Computed values

Crystal	Case	Theory	Remark	Result
Bi_6 cluster supported on bare rutile TiO₂(110)	lowest-energy isomer identified, without surface reaction	r²SCAN+rVV10	this method missed its lab check; depends on the slab's thickness	energy gain per atom on clustering of isolated adatoms (positive if clustering is favourable) 1.28 eV; E_(N−1) + E_1 − E_N (adsorbed clusters and isolated adatom) 1.10 eV; E_bind per atom, free-atom reference (positive = stable) 2.22 eV; E_4 + E_2 − E_N (adsorbed clusters, N the total number of atoms) 1.15 eV; E_3 + E_3 − E_N (adsorbed clusters, N the total number of atoms) 0.76 eV
Al_5/InP(110) (clean surface)	lowest-energy isomer identified, without surface reaction	DFT-PBEsol	the same calculation in r2SCAN+rVV10 missed its lab check; may include a change of the surface itself; the intact adatom is only metastable; rests on an intact structure that is metastable against reacting with the surface; the flat form isn't level	energy gain per atom on clustering of isolated adatoms (positive if clustering is favourable) 0.44 eV; E_(N−1) + E_1 − E_N (adsorbed clusters and isolated adatom) 0.49 eV
cluster of 3 Rh atoms on adsorbate-free Si(100) in the p(2×2) buckled-dimer reconstruction	lowest-energy motif found, surface reactions not excluded	DFT-PBEsol	the same calculation in r2SCAN+rVV10 missed its lab check; an atom lies within the surface; the lowest form lies wholly beneath the top layer; it reacts with the surface, and a lower structure may well be missing	energy gain per atom on clustering of isolated adatoms (positive if clustering is favourable) 0.86 eV; excess energy per atom relative to the bulk metal -0.80 eV
Pd 4-atom cluster supported on TiN(111) with a complete F layer occupying the next layer of N sites	lowest-energy isomer identified, without surface reaction	DFT-PBEsol	the same calculation in r2SCAN+rVV10 missed its lab check; rests on an intact structure that is metastable against reacting with the surface; an idealized termination	energy gain per atom on clustering of isolated adatoms (positive if clustering is favourable) 1.02 eV; excess energy per atom relative to the bulk metal 2.44 eV; E_bind per atom, free-atom reference (positive = stable) 2.01 eV; E_2 + E_2 − E_N (adsorbed clusters, N the total number of atoms) 4.75 eV
4-atom Bi nanocluster on β-Si₃N₄(101̄0) whose surface holds 4.5 NH₂ and 4.5 NH per nm²	lowest-energy isomer identified, without surface reaction	HSE06+D3(BJ)//r²SCAN+rVV10	the same calculation in r2SCAN+rVV10 missed its lab check	energy gain per atom on clustering of isolated adatoms (positive if clustering is favourable) 1.87 eV; E_bind per atom, free-atom reference (positive = stable) 2.37 eV; E_2 + E_2 − E_N (adsorbed clusters, N the total number of atoms) 2.51 eV
3-atom Sn cluster on H-terminated Ru(0001), H in fcc sites at full monolayer coverage	lowest-energy isomer identified, without surface reaction	r²SCAN+rVV10	this method missed its lab check; includes the adatoms' reaction with the surface's H	energy gain per atom on clustering of isolated adatoms (positive if clustering is favourable) 0.04 eV; E_(N−1) + E_1 − E_N (adsorbed clusters and isolated adatom) 0.02 eV
5-atom Sn cluster on single-layer hexagonal BN	lowest-energy isomer identified, without surface reaction	r²SCAN+rVV10	this method missed its lab check	energy gain per atom on clustering of isolated adatoms (positive if clustering is favourable) 2.04 eV; E_(N−1) + E_1 − E_N (adsorbed clusters and isolated adatom) 2.54 eV; E_bind per atom, free-atom reference (positive = stable) 2.59 eV; E_3 + E_2 − E_N (adsorbed clusters, N the total number of atoms) 3.88 eV